DFT results

Formula, Symmetry, Case, Functional, Remark, Result
α-cristobalite SiO2(101) with 4.9 single silanols per nm², -, "Ge atom (in C6H18Cl2GeSbSi2; bonded to 2 Cl and Sb, and to O of the surface) of the adsorbed product of the step O-GeCl3* + Sb(SiMe3)3 → O-GeCl2(Sb(SiMe3)2)* + SiMe3Cl (earlier: GeCl4 binds at O-H and loses Cl as HCl), coverage 0.61 per nm²", r2SCAN ΔSCF on r2SCAN+rVV10 geometries, "its lab check passed, but had no case like this; a 3p hole stands in for the 3d one; the product may have lower forms; less sure, as electrons probably drifted into a level that the hole pulls down", "Ge 3d5/2 core-level binding energy (CLBE, from the surface's pre-adsorption vacuum level, aligned to one measured peak) 37.37 eV"
aqueous cleavage of the Si-O bond of Si(C(CH3)3)(CH3)2-OSiH3 (a cluster model of a silylated oxide or low-k film) by water, -, "+3 explicit H2O, pure H2O, direct, no adduct", r2SCAN-D4/SMD//B3LYP-D4, this method missed its lab check; the change with temperature is unreliable, log10 of the reaction rate per bond in 1/s from the Eyring equation for pure water at 80 °C -10.9; log10 of the reaction rate per bond in 1/s from the Eyring equation for pure water at 160 °C -8.1
monoclinic HfO2, -, "nearest-neighbor Ta_Hf–Zr_Hf pair, charge 0, spin 1/2, about C1 symmetry, nucleus: Ta with 7 O at 2.01 to 2.23 Å, part of the defect and with the most spin", PBEsol on HSE06 geometries, "transition-metal guests' couplings missed their lab check; the orbital term is left out, and may be large; the isotropic part lacks core polarization", axial component b of the ¹⁸¹Ta hyperfine tensor (A∥ = A_iso + 2b) 68.0 MHz
sapphire (Al2O3), -, "nearest-neighbor C_Al–Y_Al pair, in the q = +1 charge state", r²SCAN, such values missed their lab check, "initial-state O 1s BE shift vs. pristine bulk (one atom, 4.1 Å from defect center) 0.53 eV"
amorphous indium-gallium oxide (1:5 In:Ga), -, "In atom (with a share of the trapped electrons; neighbours O at 2.10, 2.19, 2.23 and 2.28 Å; nearest metal Ga at 2.62 Å; 4.56 Å from the defect) at interstitial H (charge -1; as a hydroxyl; nearest metals Ga at 2.5 Å, Ga at 2.5 Å, Ga at 2.6 Å, Ga at 2.6 Å and Ga at 3.0 Å)", r2SCAN ΔSCF, "not checked against measurements; a learned potential made the glass; metals trap two of the electrons, and in HSE06 such forms are almost never as stable as charge +1; without the cell's charged background, about 0.2 eV higher per unit of positive charge", indium 3d core-level binding energy minus its mean value in the film without defects -0.75 eV
AlN, -, "Sb_N defect, charge +1, spin 1/2, about C3v symmetry, nucleus: Sb with 4 Al at 2.39 to 2.55 Å, part of the defect and with the most spin", DD-PBE0 on HSE06 geometries, the isotropic part lacks core polarization, ¹²¹Sb Fermi contact hyperfine constant 127 MHz; axial hyperfine parameter b of ¹²¹Sb (A∥ = A_iso + 2b) 446 MHz
reaction Co(acac)3* → Co(CH3C(O)CC(CH3)O)(acac)2* + H* on Co/Si-terminated CoSi2(110), -, acac: acetylacetonate, harmonic transition-state theory on r2SCAN+rVV10//rev-vdW-DF2, the same calculation in rev-vdW-DF2 missed its lab check on barriers, "log10 k_fwd (s⁻¹) at 200 °C 7.4; log10 k_fwd (s⁻¹) at 300 °C 8.4; log10 k_fwd (s⁻¹) at 400 °C 9.2; log10 of the reverse rate constant in s⁻¹ at 300 °C, per site at unit coverages -5.6; log10 of the reactive sticking probability at 300 °C 0.0"
Ru, P6_3/mmc, "germanium atoms randomly occupying ruthenium lattice sites, N_defects/N_sites = 3.1/100", GGA-PBEsol, -, "g(E_F), electronic density of states per atom at the Fermi level 0.80 states/(eV atom)"
CH3CH2OH* → CH3CHOH* + H* on Rh(111) at a MeCp precoverage of 1.9 nm⁻², -, lateral cell area: 1.57 nm², harmonic transition-state theory on r2SCAN+rVV10//rev-vdW-DF2, the same calculation in rev-vdW-DF2 missed its lab check on clean surfaces' barriers; the slab's lower magnetic state isn't used, "log10 k_fwd (s⁻¹) at 200 °C 7.3; log10 k_fwd (s⁻¹) at 300 °C 8.3; log10 k_fwd (s⁻¹) at 400 °C 9.0; log10 of the reverse rate constant in s⁻¹ at 300 °C, per site at unit coverages 6.4"
beta-Ga2O3, C2/m, "Pb on Ga's site, on the Ga site with 6 O neighbours at a mean 2.00 Å, net spin 1 μB at charge 0 and 0 μB at charge -1", HISS, one charge is never the lowest (negative U); the host also self-traps holes; such values missed their lab check, vertical emission energy for radiative capture of a hole by the defect in charge state -1 2.72 eV; vertical absorption energy for exciting a valence band electron to the defect at charge 0 5.17 eV
"GaAlAs2:Si (P-4m2, 12.5% of Al sites, [Si] = 1.4×10²¹ cm⁻³)", -, "atomically ordered alloy, neutral dopants on a regular lattice, r2SCAN cell of the dopant-free crystal, SOC off", HSE06 on r2SCAN geometries, not checked against measurements, "band velocity at E_F normalised to the undoped value after correction for band folding by the dopant array 0.98; Bloch spectral weight of the unfolded band at the Fermi level E_F 88 %; projection of the band onto Si atoms at the Fermi surface 5.9 %; projected weight of the undoped band on the atom to be replaced, at the Fermi surface 1.4 %"
Ge, -, "nearest-neighbor Bi_Ge–V_Ge pair, minimum-energy configuration at every charge state", HSE06, the spin is unsure, "(0/-1) level relative to the valence band maximum 0.17 eV; shift per unit pressure of the (0/-1) defect level measured from the valence band edge, E_T − E_V -6 meV/GPa; pressure coefficient of the (0/-1) transition level relative to the conduction band, as depth below the CBM 57 meV/GPa"
zircon-type ZrSiO4, -, "F_O defect, charge 0, spin 1/2, about Cs symmetry, nucleus: Zr with 7 O at 2.12 to 2.34 Å, with the most spin", PBEsol on HSE06 geometries, "hardly checked against measurements for such a metal; this charge is never the stable one; the orbital term is left out, and may be large; the isotropic part lacks core polarization", anisotropic component (A∥ − A_iso)/2 of the ⁹¹Zr hyperfine tensor 18.1 MHz
HfB2, P6/mmm, "Mg_Hf defect, chemical-potential range limited by precipitation of the pure elements or by vacancies forming spontaneously, without other compounds as competing phases", r²SCAN, not checked against measurements; may not be converged with the cell's size, "Mg impurity formation energy in the Hf-rich limit, referenced to bulk Mg 2.56 eV; Mg impurity formation energy in the B-rich limit, referenced to bulk Mg -0.65 eV"
the reaction Ti(N(CH3)2)2Cl2* → Ti(CH3NCH2)(N(CH3)2)Cl2* + H* on Si/Ti-terminated C54-TiSi2(131) (axes a < b < c), -, -, optB88-vdW//rev-vdW-DF2, "the same calculation in rev-vdW-DF2 missed its lab check; the barrier may be too low, as DFT didn't follow the whole path; it probably has a faster way to split", "activation energy from the adsorbed reactant 1.02 eV; E_a,app (from the gas-phase reactant) -2.31 eV"
co-substituted antipolar Pbca-Hf0.5Zr0.5O2 with Y at a cation fraction of 3.12% and F at an anion fraction of 1.56%, -, "fully relaxed, single Zr16Hf15YO63F SQS", r2SCAN+rVV10, not checked against measurements, energy relative to the polar orthorhombic Pca2_1 phase -15.1 meV per formula unit
amorphous gallium-zinc oxide (1:2 Ga:Zn), -, "Ga atom (bonded to 5 O; to 4 O without the defect; 3.44 Å from the defect) at interstitial H (charge -1; as a hydroxyl; nearest metals Zn at 2.4 Å, Zn at 2.5 Å, Zn at 2.6 Å, Zn at 2.6 Å and Ga at 3.2 Å)", r²SCAN, "such values missed their lab check; a learned potential made the glass; metals trap two of the electrons, and in HSE06 such forms are almost never as stable as charge +1; includes a lasting rearrangement of the glass", quadrupole interaction constant C_Q of the ⁷¹Ga nucleus 16.5 MHz; quadrupolar asymmetry 0.34
beryllium-doped 4H-SiC (P6_3mc) with [Be_C] = 7.6×10²⁰ cm⁻³ (1.56% of that sublattice), -, "dopants: neutral and periodic, site: quasi-cubic, neighbors: 4 Si, lattice: undoped r2SCAN, site symmetry: 3m, SOC: off", HSE06 on r2SCAN geometries, "not checked against measurements; another form is close in energy, and other methods may prefer it; the valence band edge is ill-defined", "computed mean position of the lowest impurity band in the majority spin channel within the gap above E_VBM 0.25 eV; computed E_min(IB, majority spin) − E_VBM for the lowest in-gap impurity band 0.13 eV; computed upper edge of the lowest majority-spin in-gap impurity band above the VBM 0.62 eV; degree of filling of the lowest majority-spin impurity band in the forbidden gap 100 %; PDOS weight on Be of the lowest majority-spin in-gap impurity state 25 %; fraction on the neighbours of Be of the lowest majority-spin impurity band in the gap 27 %"
β-Si3N4(0001) with 6.0 NH2 and 6.0 NH per nm², -, "band of the rock of CH3 bonded to N (mixed with the N-C stretch of CH2 bonded to C and N; rock of CH3 bonded to C; the higher in wavenumber of 2 such; one mode per cell) at the reacting site after the step N-Hf(NH2)(NEtMe)2* + NH3 → N-Hf(NH2)2(NEtMe)* + HNEtMe (earlier: Hf(NEtMe)4 binds at N-H and loses NEtMe as HNEtMe, then NH3 replaces the grafted group's NEtMe with NH2, releasing HNEtMe), 1.5 nm² cell", rev-vdW-DF2, such values missed their lab check in r2SCAN+rVV10; the product may have lower forms, ω_harm 1203 cm⁻¹
"GaAs(110), with one OH on each top Ga and one H on each top As", -, "reaction O-H* + ZnEt2 → O-ZnEt* + C2H6 (first ligand exchange), 1.35 nm² cell", transition-state theory on rev-vdW-DF2//r2SCAN+rVV10, r2SCAN+rVV10 missed its lab check on barriers, "log10 of the reaction rate per free site in s⁻¹ from the gas at 1 Torr and 100 °C -2.1; log10 of the reaction rate per free site in s⁻¹ from the gas at 1 Torr and 200 °C -1.8; log10 of the reaction rate per free site in s⁻¹ from the gas at 1 Torr and 300 °C -1.6; log10 of the reaction rate per free site in s⁻¹ from the gas at 1 Torr and 400 °C -1.5; log10 of the surface reaction rate constant in s⁻¹, starting from the adsorbed state, at 100 °C 2.9; log10 of the surface reaction rate constant in s⁻¹, starting from the adsorbed state, at 200 °C 4.8"
Al-doped Mo(110)/bilayer graphene coincidence interface, -, "solute coverage of one atom per 1.12 nm², surface unit cells matched 16:22, relative rotation 6.2°, -0.1% and -2.6% strain on graphene", r2SCAN+rVV10, "the same calculation in r2SCAN missed its lab check; an idealized interface, with no sites tried inside the graphene", "W_sep(with solute) − W_sep(clean) per solute atom (Rice-Wang, solute on the graphene fracture surface) 4.04 eV; change in the ideal work of adhesion per unit area, solute on the graphene fracture surface 0.58 J/m^2"
Co, P6_3/mmc, "interstitial fluorine (F_i) diffusion, ferromagnetic phase, in F2 at P = 1 bar, infinite-dilution behavior and no compound precipitation assumed", PBEsol + harmonic transition-state theory on rescaled RPBE geometries and vibrations, not checked against measurements, log₁₀[Φ/(atoms m⁻¹ s⁻¹)] at 100 °C -14.6; log₁₀[Φ/(atoms m⁻¹ s⁻¹)] at 400 °C 0.0; log₁₀[Φ/(atoms m⁻¹ s⁻¹)] at 800 °C 6.9
amorphous indium-zinc oxide (2:1 In:Zn), -, "In atom (bonded to 5 O at 2.04 to 2.22 Å), sample 6, generated by quenching, no defect introduced", r2SCAN with semicore states, "such values missed their lab check, which had only other elements; a learned potential made the glass; the sign means little, as η is near 1", ¹¹⁵In quadrupolar coupling constant C_Q -119 MHz
HI* dissociation into H* and I* on Cl-covered Ir(111) (7.8 Cl atoms nm⁻²), -, lateral cell area: 1.03 nm², RPBE//rev-vdW-DF2, "the layer rearranges into a higher form than its reference, and a lower one may exist; the search may have missed a lower arrangement of the layer; the reactant is unbound in this method, so this means little", activation energy from the adsorbed reactant 0.26 eV
Al, Fm-3m, "magnesium atoms randomly occupying aluminum lattice sites, N_defects/N_sites = 25.0/100", GGA-PBEsol, -, "root-mean-square displacement of atoms from their ideal lattice positions 0.07 Å; ε_max, largest principal strain against the volume-matched perfect crystal, in any cell, ±2 pp 0.7 %"
MgO, -, "Ag_Mg defect, charge 0, spin 1/2, about D4h symmetry, nucleus: Mg with 6 O at 2.09 to 2.13 Å, 2.99 Å from the atom with the most spin, mean of 8 alike", HSE06, the isotropic part lacks core polarization, ²⁵Mg isotropic hyperfine coupling constant 0.61 MHz; b(²⁵Mg) = (A∥ − a)/2 -0.10 MHz
c-BN, -, "nearest-neighbor Mg_B–V_B pair, charge -1, spin 1/2, about C1 symmetry, nucleus: N with 3 B at 1.48 to 1.51 Å, 2.8 Å from the atom with the most spin", r2SCAN on HSE06 geometries, the ground state is unsure, ¹⁴N NQCC -1.35 MHz; spin-up minus spin-down electron count in the atom's Voronoi cell 0.220 electrons
a-InGaZnO4 surface at a coverage of 6.9 OH/nm², -, "band of the symmetric C-H stretch of CH2 bonded to C and N (2 modes per cell) at the reacting site before the step O-SiH2(NEt2)* + H2O → O-SiH2(OH)* + HNEt2 (earlier: SiH2(NEt2)2 binds at O-H and loses NEt2 as HNEt2), A_cell = 1.2 nm²", rev-vdW-DF2, "such values missed their lab check in r2SCAN+rVV10; one small patch, and a learned potential made the glass", intensity-weighted band centre (harmonic) 2906 cm⁻¹
ligand-exchange pathway from TiH(CH3)Cl2 + SiH4 to TiH2(CH3)Cl + SiH3Cl in the gas phase, -, -, ωB97M-V//ωB97X-D3(BJ), not checked against measurements; the saddle lies below the separated products, "enthalpy of activation at 298 K (singlet pathway, from separated reactants) 98.7 kJ mol⁻¹"
MoN, Pnma, "Cl trapped at a vacancy of N, Cl next to 6 Mo and 7 N", PBEsol on rescaled r2SCAN geometries, "not checked against measurements; the small cell strains the interstitial, raising its energy", "binding energy E_b between the vacancy and the Cl interstitial (zero-point vibrations omitted, positive if binding is favourable) 4.03 eV; Cl–vacancy binding energy (relative to interstitial Cl, positive for attraction, with r2SCAN ZPE correction) 4.02 eV"
"polar orthorhombic (Pca21) HfO2 with Sr on 3.12% of the cation sites, compensating vacancies on 1.56% of the O sites and uncompensated vacancies on 1.56% of the O sites", -, "stress-free, one quasi-random Hf31SrO62 cell", r2SCAN+rVV10, not checked against measurements, lattice constant a 5.239 Å; unit-cell dimension along the b axis 5.018 Å; cell parameter c 5.060 Å
"interfacial As dangling bond backed by three Ga, with F added, in HfO2/GaAs(110)", -, "0.9 Å into the GaAs from interface 1, its upper (110) face against HfO2", HISS, one site in one model; shallow levels aren't counted; a lower structure may be missing; the passivant doesn't stay bonded at the defect; the defect moves or rebonds away from this site, stable charge state across the GaAs band gap -2 e